When Ca8Ga2Si (space group C2/m) is calculated with DFT (PBEsol), the enthalpy of formation is -0.31 eV per atom.
We ran GAM on Ba4SnGeBi4 (space group Cm) and found that its enthalpy of formation is -0.40 eV per atom.
When Ni2CuSn (space group Pmmm) is calculated with optB86b-vdW (remark: doubtful: it includes the strain energy of another functional's geometry), the enthalpy of formation is -0.12 eV per atom.
We ran DFT (PBEsol) on La3ScAs4Te4 (space group Pm) and found that its enthalpy of formation is -1.23 eV per atom.
When Na2Pb2S3 (space group C2/m) is calculated with HSE06 hybrid DFT, the enthalpy of formation is -0.82 eV per atom.
When Au4Ag3In2 (space group C2/m) is calculated with DFT (PBEsol), the enthalpy of formation is -0.13 eV per atom.
When B7N5P2 (space group R3m) is calculated with r2SCAN meta-GGA, the enthalpy of formation is -0.60 eV per atom.
When Nb8Ir (space group Fmmm) is calculated with r2SCAN meta-GGA, the enthalpy of formation is -0.21 eV per atom.
We ran HSE06 hybrid DFT on RbK2Tl3I6 (space group C2/m) and found that its enthalpy of formation is -1.24 eV per atom.
We ran HSE06 hybrid DFT on Nb2MoSi2 (space group P4/mbm) and found that its enthalpy of formation is -0.65 eV per atom.
We ran r2SCAN+D3(BJ) on Ca5MgTe6 (space group C2/m) (remark: doubtful: it includes the strain energy of another functional's geometry) and found that its enthalpy of formation is -1.76 eV per atom.
When LuScCl4Br2 (space group C2) is calculated with rev-vdW-DF2, the enthalpy of formation is -2.26 eV per atom.
When Y4PoTe3 (space group Pm-3m) is calculated with rev-vdW-DF2, the enthalpy of formation is -1.25 eV per atom.
We ran HSE06 hybrid DFT on La2H5 (space group I41/amd) (remark: doubtful: it includes the strain energy of another functional's geometry) and found that its enthalpy of formation is -0.71 eV per atom.
We ran r2SCAN+D3(BJ) on BiSb7S12 (space group Pm) and found that its enthalpy of formation is -0.39 eV per atom.
We ran DFT (PBEsol) on BeCd3Te3Se (space group R3m) and found that its enthalpy of formation is -0.39 eV per atom.
We ran optB88-vdW on BaSr2Zn (space group P4/mmm) (remark: doubtful: it includes the strain energy of another functional's geometry) and found that its enthalpy of formation is -0.03 eV per atom.
When RuNi2Cu2 (space group R-3m) is calculated with r2SCAN meta-GGA, the enthalpy of formation is 0.11 eV per atom.
We ran DFT (PBEsol) on Pd5CuIn4 (space group P4/mmm) and found that its enthalpy of formation is -0.46 eV per atom.
We ran vdW-DF on Co2NiTe6 (space group P-31m) (remark: doubtful: it includes the strain energy of another functional's geometry) and found that its enthalpy of formation is 0.05 eV per atom.
When AgLiCdSiSeS3 (space group P1) is calculated with HSE06 hybrid DFT, the enthalpy of formation is -0.79 eV per atom.
When V2CAs2 (space group R-3m) is calculated with rVV10, the enthalpy of formation is -0.33 eV per atom.
When TaW2Mo (space group Imm2) is calculated with optB86b-vdW (remark: doubtful: it includes the strain energy of another functional's geometry), the enthalpy of formation is -0.09 eV per atom.
When Mn2Sn3Pb (space group Fmm2) is calculated with r2SCAN meta-GGA (remark: doubtful: it includes the strain energy of another functional's geometry), the enthalpy of formation is 0.12 eV per atom.